Simulation summary

gas-phase ion-pair formation e⁻ + nPrOH → C2H5⁻ + CH2OH⁺ + e⁻, parent molecule: 1-propanol
functional: r²SCAN-D4//ωB97X-D3(BJ)
remark: not checked against measurements
thermochemical threshold energy at 0 K: 11.41 eV

gas-phase DEA reaction TiI3 + e⁻ → TiI2⁻ + I
functional: B2GP-PLYP-D3(BJ)//ωB97X-D3(BJ)
remark: not checked against measurements; a ground state's spin is unsure
thermochemical threshold energy at 0 K: 1.47 eV

gas-phase dissociative ionization e⁻ + EtCpH → C5H5 (SMILES [C]1=CC=CC1) + C2H5⁺ + 2 e⁻, parent molecule: 1-ethylcyclopentadiene
functional: B2GP-PLYP-D3(BJ)//ωB97X-D3(BJ)
remark: this method's mean absolute error is over its lab check's limit
thermochemical threshold energy at 0 K: 12.61 eV

Cl⁻ production by DEA to gas-phase PFCl with PF as the neutral fragment
functional: ωB97M-V//ωB97X-D3(BJ)
remark: not checked against measurements
thermochemical threshold energy at 0 K: 0.01 eV

dissociative ionization of gaseous PH2Br into PH2 + Br⁺ + 2 e⁻ by electron impact
functional: CCSD(T)//ωB97X-D3(BJ)
remark: not checked against measurements
thermochemical threshold energy at 0 K: 14.33 eV

gas-phase dissociative ionization e⁻ + GaH3(NHMe2) → GaH3⁺ (as loosely held pieces) + HNMe2 + 2 e⁻
functional: CCSD(T)//ωB97X-D3(BJ)
remark: not checked against measurements
thermochemical threshold energy at 0 K: 11.40 eV

gas-phase dissociative ionization e⁻ + Nb(NtBu)(OH) → Nb(NtBu) + OH⁺ + 2 e⁻
functional: ωB97M-V//ωB97X-D3(BJ)
remark: not checked against measurements; a ground state's spin is unsure
thermochemical threshold energy at 0 K: 17.85 eV

gas-phase electron-impact dissociative ionization e + SiH2(CF3) → SiH2⁺ + CF3 + 2e
functional: ωB97M-V//ωB97X-D3(BJ)
remark: not checked against measurements
thermochemical threshold energy at 0 K: 11.61 eV

SnF2Cl⁺ + Cl + 2e⁻ channel in electron ionization of gaseous SnF2Cl2
functional: CCSD(T)//ωB97X-D3(BJ)
remark: not checked against measurements
thermochemical threshold energy at 0 K: 13.11 eV

the gas-phase ion-pair formation e⁻ + GaMe2(OCH2CF3) → GaMe(OCH2CF3)⁺ + CH3⁻ + e⁻
functional: PBE0-D3(BJ)//ωB97X-D3(BJ)
remark: not checked against measurements
thermochemical threshold energy at 0 K: 9.76 eV

gas-phase dissociative ionization e⁻ + InMeF(dmp) → InMeF⁺ + dmp + 2 e⁻, dmp: 3-dimethylaminopropyl
functional: B2GP-PLYP-D3(BJ)//ωB97X-D3(BJ)
remark: not checked against measurements
thermochemical threshold energy at 0 K: 10.55 eV

dissociative ionization of gaseous GaFBr2 into GaBr2 + F⁺ + 2 e⁻ by electron impact
functional: B2GP-PLYP-D3(BJ)//ωB97X-D3(BJ)
remark: not checked against measurements
thermochemical threshold energy at 0 K: 22.47 eV

the gas-phase dissociative ionization e⁻ + YCl3(PH3) → YCl2(PH3) + Cl⁺ + 2 e⁻
functional: ωB97M-V//ωB97X-D3(BJ)
remark: not checked against measurements
thermochemical threshold energy at 0 K: 18.75 eV

gas-phase DEA reaction SnCl2(C2H4) + e⁻ → SnCl(C2H4)⁻ + Cl
functional: PBE0-D3(BJ)//ωB97X-D3(BJ)
remark: not checked against measurements
thermochemical threshold energy at 0 K: 2.04 eV

gas-phase dissociative electron attachment e⁻ + nPrCOOH → CH3CH2CHC(O)OH⁻ + H, parent molecule: butyric acid
functional: B2GP-PLYP-D3(BJ)//ωB97X-D3(BJ)
remark: not checked against measurements
thermochemical threshold energy at 0 K: 2.33 eV

gas-phase DEA reaction GeH(SiH3) + e⁻ → Ge(SiH3)⁻ + H
functional: ωB97M-V//ωB97X-D3(BJ)
remark: not checked against measurements
thermochemical threshold energy at 0 K: 1.31 eV